* interstitial H near the interface of amorphous Al2O3 on ZnO(11-20), 4.2 Å into the amorphous Al2O3 from interface 2, bonded to 1 O at charge +1, bonded to 1 Al at charge -1: r2SCAN meta-GGA (remark: one site in one model; one charge is only metastable; includes a wider rearrangement of the stack; not converged with the cell's size; the same calculation in HSE06 missed its lab check) defect transition level (+1/-1) above E<sub>V</sub> of ZnO 2.79 eV